* elemental iron (Fe) (Im3̄m), (100) cleavage through a layer of substitutional Sb on Fe sites, 1 Sb per 4 primitive in-plane unit cells (planar density 3.22 × 10¹⁴ cm⁻²), electrically neutral cell, fracture plane between layers initially 1.39 Å apart: DFT (PBEsol) decohesion energy without relaxation at a separation of 2.2 Å beyond the equilibrium interplanar spacing 4.452 J/m2, ideal work of separation (rigid, fully separated) 5.064 J/m2
* molybdenum (Mo) (Im3̄m), (100) cleavage through a layer of substitutional La on Mo sites, 1 La per 4 primitive in-plane unit cells (planar density 2.52 × 10¹⁴ cm⁻²), electrically neutral cell, fracture plane between layers initially 1.58 Å apart: DFT (r2SCAN) (remark: r2SCAN probably overstates the clean faces' magnetism) decohesion energy without relaxation at a separation of 0.25 Å beyond the equilibrium interplanar spacing 0.358 J/m2, decohesion energy without relaxation at a separation of 0.45 Å beyond the equilibrium interplanar spacing 0.922 J/m2, decohesion energy without relaxation at a separation of 0.65 Å beyond the equilibrium interplanar spacing 1.567 J/m2, decohesion energy without relaxation at a separation of 0.9 Å beyond the equilibrium interplanar spacing 2.366 J/m2, decohesion energy without relaxation at a separation of 1.4 Å beyond the equilibrium interplanar spacing 3.669 J/m2, decohesion energy without relaxation at a separation of 2.2 Å beyond the equilibrium interplanar spacing 4.933 J/m2
* strontium difluoride (SrF₂) (Fm3̄m), decohesion between adjacent (211) planes, fluorite phase, cleavage across a 1.18 Å interlayer gap, exposing strontium and fluorine on each face: DFT (r2SCAN) decohesion energy without relaxation at a separation of 1.05 Å beyond the equilibrium interplanar spacing 1.031 J/m2, decohesion energy without relaxation at a separation of 1.4 Å beyond the equilibrium interplanar spacing 1.367 J/m2, decohesion energy without relaxation at a separation of 1.9 Å beyond the equilibrium interplanar spacing 1.723 J/m2, decohesion energy without relaxation at a separation of 2.6 Å beyond the equilibrium interplanar spacing 2.030 J/m2, decohesion energy without relaxation at a separation of 3.6 Å beyond the equilibrium interplanar spacing 2.243 J/m2, ideal work of separation (rigid, fully separated) 2.425 J/m2
* elemental rhodium (Rh) (Fm3̄m), (111) cleavage through a layer of substitutional Ir on Rh sites, 1 Ir per 4 primitive in-plane unit cells (planar density 4.0 × 10¹⁴ cm⁻²), electrically neutral cell, fracture plane between layers initially 2.19 Å apart: DFT (r2SCAN) decohesion energy without relaxation at a separation of 0.25 Å beyond the equilibrium interplanar spacing 0.476 J/m2, decohesion energy without relaxation at a separation of 0.45 Å beyond the equilibrium interplanar spacing 1.163 J/m2, decohesion energy without relaxation at a separation of 0.65 Å beyond the equilibrium interplanar spacing 1.864 J/m2, decohesion energy without relaxation at a separation of 0.9 Å beyond the equilibrium interplanar spacing 2.627 J/m2, decohesion energy without relaxation at a separation of 1.4 Å beyond the equilibrium interplanar spacing 3.669 J/m2, decohesion energy without relaxation at a separation of 2.2 Å beyond the equilibrium interplanar spacing 4.389 J/m2